Compound & System & Method & Remark & ⁶⁷Zn quadrupole coupling constant (C_Q) [MHz] \\
\hline
amorphous InGaZnO4 cooled from the melt at 270 K/ps & Zn atom (bonded to 4 O; 3.09 Å from the defect) at an O vacancy holding two H (charge 0; as two H on metals; the missing O was bonded to 3 Zn; nearest metals Zn at 1.6 Å, Zn at 2.1 Å, Zn at 2.3 Å, Zn at 3.1 Å and In at 3.7 Å) & HSE06 on r²SCAN geometries & such values missed their lab check; a learned potential made the glass & 17.6 \\